Simulation summary

crystal & space group & system & functional & remark & result \\
\hline
Ba2CrO3F & P4/nmm & (100) surface, 5.9 Å film & DFT-HSE06 & - & E$_{vac}$ − E$_{CBM}$ 1.32 eV \\
Mg2Zn2STe3 & Pm & neutral Mg vacancy (next to 4 Te), 32-atom cell, from the pure elements & DFT (LDA) & doubtful: it includes the strain energy of another functional's geometry & energy of formation 3.48 eV \\
SnGa$_{4}$Zn$_{3}$La$_{2}$ & C222 & Lu$_\text{La}$, 1 out of 6 & DFT-PBEsol & - & N(E) within ~0.4 eV of E$_{F}$ 0.313 states/eV per atom \\
Al$_{3}$InNb$_{12}$ & Pmmm & neutral V$_\text{Al}$ (site 2 of 2), 32-atom supercell, referenced to the pure elements & DFT-r2SCAN & - & energy of formation 4.13 eV \\
cubic BaSi$_{2}$ & - & Rb$_\text{Ba}$, 1 out of 8 & DFT-r2SCAN & - & lattice parameter along the a axis 6.737 Å; mean distance between the dopant and its 8 nearest neighbours 3.437 Å; relative variation of the volume per atom 0.051 % \\
AgV$_{2}$O$_{6}$ & P$\bar{1}$ & - & DFT-PBEsol & - & magnetic moment per atom 0.11 μB per atom \\
Al$_{4}$Pt$_{5}$PdCa$_{2}$ & Cmmm & - & SevenNet-0 (machine-learned potential) & - & ΔH$_{f}$ -1.02 eV/atom \\
AsP & P3m1 & isolated sheet, 2-layer slab & r²SCAN+D3(BJ) & doubtful & ionisation energy 5.95 eV \\
Ti3Ir & Fm-3m & neutral B interstitial, 32-atom cell, Ir-rich & mBEEF & doubtful: it includes the strain energy of another functional's geometry & energy of formation 0.39 eV \\
beta-ZrSi & Cmcm & - & DFT-r2SCAN & - & N(E) within ~0.4 eV of E$_{F}$ 0.318 states/eV per atom \\
Co4Ni3Pd & P-6m2 & - & DFT-PBEsol & - & magnetic moment per atom 1.12 μB per atom \\
FeIr2Ni8 & C2/m & - & DFT-PBEsol & - & N(E) within ~0.4 eV of E$_{F}$ 1.365 states/eV per atom; spin polarization around the Fermi energy -18.84 %; largest atomic spin magnetic moment 2.886 μB \\